Computed values

At the RPBE on rescaled r2SCAN geometries level, a free-standing 0.8 nm thick (100) film of CuAl2 (I4/mcm) (8 atomic layers, both faces Al-terminated and cut 1.09 Å above the next Al layer, with 3.5 Cl atoms/nm² adsorbed in an ordered layer on the top face) shows a DOS at E_F per conductor atom of 0.353 states/(eV atom).
According to DD-PBE0 on HSE06 geometries, Mn on Ga's site next to a vacancy of Ga in wurtzite GaN (P63mc) (charge -2, spin 3/2, about Cs symmetry, nucleus: Ga with 4 N at 1.92 to 1.96 Å, 3.17 Å from the atom with the most spin, mean of 2 alike) (remark: may be spin-contaminated; the isotropic part lacks core polarization) has an A_iso(⁶⁹Ga) of 47.9 MHz and a ⁶⁹Ga anisotropic hyperfine parameter b (A∥ = a + 2b) of 2.41 MHz.
At the transition-state theory on r2SCAN+rVV10 level, the reaction Si-O + H2S → Si-SH + H-O of one molecule with one Si-O bond in organosilicate glass (SiCOH) with one methyl group to three Si (modelled as Si30C10O55H30) (at one 1.62 Å bond picked as typical, with the attacked Si bonded to 4 O, and the leaving O to 2 Si at an angle of 136° to the bond) (remark: not checked against measurements; the glass is a bond-switching model; the highest of 2 saddles; rough, as the saddle's unstable mode wasn't resolved; no tunnelling or back reaction) shows a lg A at 25 °C (prefactor A in s⁻¹, incl. ZPVE contribution) of 10.2, a log10 of the rate constant in s⁻¹ from the pre-reaction complex at 400 °C of -6.5, a reaction rate per bond at 400 °C in equilibrium with a gas reservoir at 1 bar (log10 of the value in s⁻¹) of -10.5, a lg A at 400 °C (prefactor A in s⁻¹, incl. ZPVE contribution) of 10.6, a log10 of the rate constant in s⁻¹ from the pre-reaction complex at 900 °C of 0.9 and a reaction rate per bond at 900 °C in equilibrium with a gas reservoir at 1 bar (log10 of the value in s⁻¹) of -4.0.
At the PBEsol on HSE06 geometries level, N on O's site next to W on Hf's site in HfZrO4 (Pc) (polar orthorhombic phase, Hf and Zr in alternate (001) planes, charge -1, spin 1, on the O site with 2 Hf and 2 Zr at a mean 2.19 Å, about C1 symmetry, nucleus: O with 1 W at 2.06 Å, 1 Hf at 2.13 Å and 1 Zr at 2.14 Å, 2.06 Å from the atom with the most spin) shows a Fermi contact hyperfine coupling a_iso of ¹⁷O of 3.04 MHz, a ¹⁷O dipolar hyperfine coupling T (A∥ = a_iso + 2T) of 1.76 MHz, a C_Q(¹⁷O) of 2.47 MHz and a site spin magnetisation (Voronoi-cell integration) of 0.071 electrons.
According to DD-r2SCAN, C at the Si position neighboring a vacant N site in beta-Si₃N₄ (on N bonded to 3 Si at 1.74 Å on average, magnetization 1 μB per cell at charge -2 and 0 μB per cell at charge -3, not the lowest-energy form at charge -2) (remark: it has rearranged away from the named sites; the same atoms are lower as another defect) has a ΔQ in the one-dimensional configuration coordinate diagram (-2/-3) of 1.73 amu^½ Å and a maximum displacement of any atom between the q = -2 and q = -3 geometries of 0.26 angstrom.
According to transition-state theory with Eckart tunneling on PW6B95-D3(BJ)//ωB97X-D3(BJ), the oxidative addition RhCl(CO)(g) + HBr(g) → RhHBrCl(CO)(g) (remark: the same calculation in ωB97M-V missed its lab check on rates; needs a change of spin, so may be far slower; may be far slower at low pressure; a path in another spin may be far faster) has a log10 of the HPL rate coefficient (cm³ molecule⁻¹ s⁻¹) on the triplet PES at 100 °C of -13.3, a log10 of the HPL rate coefficient (cm³ molecule⁻¹ s⁻¹) on the triplet PES at 200 °C of -13.0, a log10 of the HPL rate coefficient (cm³ molecule⁻¹ s⁻¹) on the triplet PES at 300 °C of -12.7 and a log10 of the HPL rate coefficient (cm³ molecule⁻¹ s⁻¹) on the triplet PES at 400 °C of -12.5.
According to r2SCAN+rVV10, the reaction O-AlMeCl* + OH → O-AlMe(OH)* + Cl (ligand's substitution by a radical; following O-H* + AlMe2Cl → O-AlMeCl* + CH4; the grafted Al is bonded to one O and one OH of the surface) on α-cristobalite SiO₂(101) surface with a single-silanol density of 4.9 nm⁻² (cell cross-section 1.63 nm² parallel to the surface) has a new Al-O bond length in the product of 1.74 angstrom.
At the r2SCAN level, Ba at the Hf position neighboring a vacant O site in m-HfO₂ (O site, CN = 3 (Hf), d_avg = 2.08 Å, M = 1 μB (q = +1), 0 μB (q = 0)) (remark: one charge is never the lowest (negative U); such barriers missed their lab check, and real ones can be far lower) shows a classical electron trapping barrier from configuration-coordinate potential energy curves, defect charge +1 before capture of 1.70 eV.
According to PBEsol ΔSCF on HSE06 geometries, an O atom (bonded to 2 Si at 1.61 Å with an angle of 128°; 2.3 Å from the defect's centre; 0.1 Å into the amorphous SiO2 from the interface) at a regular Si-Si bond with added Cl (charge 0; spin moment 1 μB; 1.0 Å into the Si from the interface) in a stack of model 2 of the SiO₂/Si(001) interface (remark: atoms' shifts narrowly missed their lab check; one small model of the interface; the mean of any spin-split line; the named bond stays whole, and another breaks) has a defect-induced shift in the O 1s binding energy of the same atom of 0.16 eV.
According to optB88-vdW//rev-vdW-DF2, surface AlH(CH₃)₂ splitting into AlH(CH₃) and CH₃, all adsorbed, on Al/Ir-terminated IrAl(110) precovered with 7.8 Cl per nm² (1.02 nm² of surface per periodic cell) (remark: the same calculation in rev-vdW-DF2 missed its lab check on clean surfaces' barriers; the saddle has no imaginary mode on a rigid slab; the surface itself rearranges; the layer rearranges into a higher form than its reference, and a lower one may exist; the barrier may be too low, as DFT didn't follow the whole path; any barrier to entering the layer is left out) has an apparent activation energy relative to the gas-phase reactant of -0.97 eV.
At the r2SCAN+rVV10 level, Zn substituting for Al at the coincidence interface of Al-terminated θ-CuAl2(001) with two sheets of graphene (one solute atom per 1.08 nm², matched at 3:20 surface cells, rotated by 15°, graphene strained by 3.5% and -0.4%) (remark: the same calculation in r2SCAN missed its lab check; an idealized interface, with no sites tried inside the graphene) shows a solute-induced change in the work of separation per solute atom in the Rice-Wang model, solute on the CuAl₂ side after fracture (negative = embrittling) of -0.01 eV and a change in Griffith work of interfacial separation due to the solute, per unit area, solute on the CuAl₂ free surface after cleavage of 0.00 J m-2.
According to HISS + one-dimensional multiphonon theory with HSE06 coupling, Sc at the Zn position in zinc-blende ZnS (net magnetization 0 μB (q = +1), 1 μB (q = 0)) (remark: other routes probably dominate; such values missed their lab check badly, and real capture can be far faster) has a direct non-radiative multiphonon capture cross-section for electrons at 300 K, defect initially in charge state +1 of 2.2e-20 cm².
At the LAK on r2SCAN geometries level, an In atom (bonded to 5 O; 3.85 Å from the defect) at interstitial H (charge -1; as a hydroxyl; nearest metals In at 2.4 Å, Ga at 2.6 Å, In at 2.8 Å, Ga at 3.1 Å and Ga at 3.3 Å) in In-Ga-O in the amorphous phase (In:Ga at. ratio 1:1) (remark: such values missed their lab check, which had only other elements; a learned potential made the glass; metals trap two of the electrons, and in HSE06 such forms are almost never as stable as charge +1) shows a ¹¹⁵In C_Q of 191 MHz.
According to PBEsol, Ti migration along the Σ5 (210)[001] symmetric tilt grain boundary in fcc Al (remark: the same calculation in r2SCAN missed its lab check; may depend on the cell's width) has an E_m of the Ti–vacancy complex on Al sites, ∥ [001] of 1.00 eV, an E_m of the Ti–vacancy complex on Al sites, ∥ [12̄0] of 1.10 eV, a Ti interstitial(cy) migration barrier along [001] of 1.08 eV and a Ti interstitial(cy) migration barrier along [12̄0] of 1.46 eV.
According to r2SCAN, Be at the Ga position neighboring Te at the As position in CuAu-type InGaAs₂ (In and Ga in alternate (001) planes (the real alloy is mostly random), charge 0, atom: Te with 1 Be at 2.56 Å, 1 Ga at 2.72 Å and 2 In at 2.84 Å, part of the defect) has a ground-state q_Bader(Te) of -0.69 e.
According to DD-r2SCAN, Ca at the Ga position neighboring a vacant Ga site in beta-Ga₂O₃ (4-fold O-coordinated Ga site (mean distance 1.84 Å) and 6-fold O-coordinated Ga site (mean distance 2.00 Å), total magnetic moment 2 μB for q = 0 and 1 μB for q = -1) (remark: the same atoms are lower as another defect) has an acceptor ionization energy (0/-) of 2.52 eV and a transition level ε(0/-) measured down from the CBM of 3.02 eV.
According to HSE06 on r2SCAN geometries, an O atom (bonded to 1 In and 2 Ga; 2.71 Å from the defect) at an O vacancy (charge +2; the missing O was bonded to 1 In and 2 Ga; nearest metals Ga at 2.6 Å, In at 2.6 Å, Ga at 2.8 Å, Ga at 3.0 Å and Ga at 3.2 Å) in amorphous In-Ga-Zn-O (In:Ga:Zn = 1:4:1) (remark: such values missed their lab check; a learned potential made the glass) has a C_Q (e²qQ/h) of ¹⁷O of 6.19 MHz.
According to optB88-vdW//rev-vdW-DF2, the carbon-depositing step CHCHC* → C₂H₂* + C* on aluminum-terminated NiAl(100) (remark: not checked against measurements) has a reaction energy E_rxn, non-interacting separate adsorbates of -0.90 eV.
At the rev-vdW-DF2 level, the reaction CH2CHNH2* → CHCHNH2* + H* on Ni/Si-terminated NiSi(010) (axes b < a < c) shows a C-H bond length in the transition state (breaking bond) of 1.79 angstrom, a rigid-slab imaginary frequency at the first-order saddle point, given as a positive number of 683 cm-1, a transition-state net Bader charge of the adsorbate of -1.39 e and a ZPE(TS) − ZPE(reactant state) of -0.19 eV.
At the r2SCAN molecular dynamics level, the recoil ejection of Mg from the surface of clean MgO(100) surface (one run with a 18.21 eV kick on the Mg atom 0.04 Å under the highest atom, 5-fold Mg-O bonded to the surface, 50° from the outward normal at a random open azimuth, 1.41 nm² surface cell at 0 K) shows an E_kin,⊥ of the Mg atom at 6.9 fs of 6.98 eV, an E_kin,⊥ of the Mg atom at 13.82 fs of 7.19 eV, an E_kin,⊥ of the Mg atom at 20.59 fs of 6.53 eV, an E_kin,⊥ of the Mg atom at 28.21 fs of 4.94 eV, an E_kin,⊥ of the Mg atom at 36.98 fs of 3.38 eV and an E_kin,⊥ of the Mg atom at 47.12 fs of 2.22 eV.
At the transition-state theory on rev-vdW-DF2//r2SCAN+rVV10 level, the etch step (*Ge)(*GeF)GeF2 + HF(g) → (*GeF)GeF3 + *GeH (HF breaking the Ge-Ge back bond; once the site has reacted with 1 F2) on F-terminated Ge(110) (one F per surface Ge atom) (computational cell spanning 1.36 nm² in the surface plane) (remark: r2SCAN+rVV10 missed its lab check on barriers) shows a log₁₀ of the barrier-crossing rate (s⁻¹ per free site) from the gas phase at 25 °C and 1 Torr of -8.7, a log₁₀ of the barrier-crossing rate (s⁻¹ per free site) from the gas phase at 250 °C and 1 Torr of -4.0, a log₁₀ of the barrier-crossing rate (s⁻¹ per free site) from the gas phase at 600 °C and 1 Torr of -1.4, a log10 of the rate constant in s⁻¹ for passage from the adsorbed state through the TS at 25 °C of -4.8, a log10 of the rate constant in s⁻¹ for passage from the adsorbed state through the TS at 250 °C of 2.3 and a log10 of the rate constant in s⁻¹ for passage from the adsorbed state through the TS at 600 °C of 6.1.
According to rev-vdW-DF2, the CH₂C adsorbate on the RhAl(110) slab with mixed Al–Rh termination and a pre-existing adlayer of 4.9 AlCl units per nm² (1.01 nm² of surface per periodic cell) has a shortest adsorbate-to-substrate C–Al bond distance of 1.94 angstrom, a shortest adsorbate-to-substrate C–Rh bond distance of 2.15 angstrom, a d(C–C) in the adsorbate of 1.39 angstrom and a C–H bond distance in the adsorbate of 1.10 angstrom.
According to PBEsol on HSE06 geometries, Mg at the Al position neighboring a vacant O site in theta-Al₂O₃ (charge 0, spin 1/2, on the O site with 3 Al at a mean 1.83 Å and the Al site with 6 O at a mean 1.93 Å, about C1 symmetry, nucleus: O with 3 Al at 1.74 to 1.89 Å, 1.74 Å from the atom with the most spin, the lower in isotropic coupling's size of 2 such) (remark: this charge is never the stable one) has a Fermi contact hyperfine coupling a_iso of ¹⁷O of -29.8 MHz, a ¹⁷O dipolar hyperfine coupling T (A∥ = a_iso + 2T) of -5.95 MHz, a C_Q(¹⁷O) of 3.80 MHz and a site spin magnetisation (Voronoi-cell integration) of 0.039 electrons.
According to r2SCAN+rVV10, a Sn atom (in C6H18N3Sn; bonded to 3 N, and to Ta of the surface) of reacted Sn(NMe2)4 (split into C6H18N3Sn (on Ta) and C2H6N (on Ta)) on clean cubic TaN(100) in a distorted geometry (surface coverage 0.65 nm⁻²) (remark: the thin slab distorts; the surface is metastable, as it has a lower form; other products may be lower) has a min. Sn-N bond distance of 2.05 angstrom, a longest Sn–N bond length of 2.28 angstrom, a length of the Sn-Ta bond to the substrate of 2.82 angstrom and a height relative to the topmost heavy atom of the surface before adsorption of 1.9 angstrom.
According to TASK, substitutional Zn on an Al site near the amorphous Al₂O₃/amorphous In₃GaZn₂O₈ interface (z = 0.3 Å into a-Al₂O₃ (z = 0 at interface 1), bonding neighbors: 4 O) (remark: one site in one model; one charge is only metastable; involves a charge at which the stack's own anions bond to each other; the same calculation in HSE06 missed its lab check) has an E(+1/0) − E_V, with E_V of amorphous In₃GaZn₂O₈ of -1.01 eV.
At the PBEsol level, perovskite BaTiO3 with 1 Pb for Ba in 8 formula units (stress-free, space group R3m, pseudocubic axes a ≤ b ≤ c) (remark: not checked against measurements; the cell is polar, so this may be a frozen ferroelectric's response; includes local shifts around the defects) shows a polarization P from ionic displacements and formal charges of 24.7 μC/cm2.
At the LAK on r2SCAN geometries level, an In atom (neighbours O at 2.11, 2.14, 2.14, 2.19 and 2.35 Å; nearest metal In at 3.09 Å; 2.5 Å from the defect) at an O vacancy holding one H (charge 0; as H on metal; the missing O was bonded to 4 In; nearest metals In at 2.4 Å, In at 2.5 Å, In at 2.5 Å, In at 2.5 Å and In at 2.6 Å) in a-In₂O₃ (remark: not checked against measurements; a learned potential made the glass; it may ionize in a larger cell; the isotropic part lacks core polarization; this form is never the stable one in HSE06) shows an isotropic part of the ¹¹⁵In hyperfine tensor of 436 MHz, a smallest-magnitude principal value of the ¹¹⁵In hyperfine tensor of 403 MHz, an A_mid(¹¹⁵In) (hyperfine principal value of intermediate magnitude) of 406 MHz and an A_max(¹¹⁵In) (hyperfine principal value of largest magnitude) of 499 MHz.
At the PBEsol ΔSCF on r2SCAN geometries level, Ga at the Si position neighboring P at the Si position in 4H-SiC (P6₃mc) (4H polytype, charge 0, on the Si site with 4 C at 1.89 to 1.90 Å and the Si site with 4 C at 1.88 to 1.89 Å, atom: C with 1 P at 1.78 Å, 2 Si at 1.88 Å and 1 Ga at 2.03 Å, 1.8 Å from the defect) (remark: such values missed their lab check) shows a ΔE_B(C 1s) relative to the same site in the perfect lattice of 0.24 eV and a C 1s BE shift referenced to the mean over C sites in the pristine host of 0.27 eV.
According to HSE06 on r2SCAN geometries, an O atom (bonded to 1 In, 1 Ga and 1 Zn; 2.92 Å from the defect) at an O vacancy (charge 0; the missing O was bonded to 4 In; nearest metals In at 1.8 Å, In at 2.1 Å, In at 2.4 Å, In at 2.6 Å and In at 3.8 Å) in amorphous In-Ga-Zn-O (In:Ga:Zn = 3:1:1) (remark: such values missed their lab check; a learned potential made the glass) has a C_Q (e²qQ/h) of ¹⁷O of 4.82 MHz.
According to PBE0-D3(BJ) on r2SCAN+rVV10 geometries, the reaction Si-H + HBr → Si-Br + H2 of one molecule with one Si-H bond in a-Si:H supercell of composition H₁₂Si₁₀₈ (hydrogen atomic fraction 10%) (single Si–H bond (1.49 Å) chosen for a low TS energy, attacked Si with neighbours H at 1.49, Si at 2.32, Si at 2.32, Si at 2.35 Å, leaving H with 1 Si neighbours) (remark: a learned potential made the glass) has a calculated supercell bandgap at the Γ point prior to insertion of the molecule of 2.23 eV, a calculated zone-center band gap of the supercell with the intact molecule next to the reaction site of 2.25 eV and a calculated zone-centre energy gap of the cell at the product geometry of 2.26 eV.
At the PBEsol on HSE06 geometries level, the model's 16 O atoms bonded to four Hf in the amorphous HfO2 in a stack of a-HfO₂/a-InGaZnO₄ stack (remark: atoms' shifts narrowly missed their lab check; one small model of the interface) shows a mean initial-state O 1s BE shift vs. the mean line inside the a-HfO₂ of 0.17 eV, a minimum initial-state O 1s core-level shift relative to the mean line inside the amorphous HfO₂ of -0.16 eV and an O 1s ΔBE_max (initial state, vs. a-HfO₂ interior mean) of 0.47 eV.
According to r2SCAN+rVV10, polar orthorhombic (Pca21) Hf₀.₅Zr₀.₅O₂ with La on 6.25% of the cation sites and Ta on 6.25% of the cation sites ((001) thin film, in-plane biaxial strain 0%, one Hf₁₄Zr₁₄La₂Ta₂O₆₄ quasirandom supercell, homogeneous ferroelectric switching with the path passing through the tetragonal polymorph) (remark: not checked against measurements) has an energy offset of the reversed-polarization state from the starting state, without dopant migration of -7.3 meV per formula unit and a P_s = ΔP/2 along the c axis of 50.9 μC/cm2.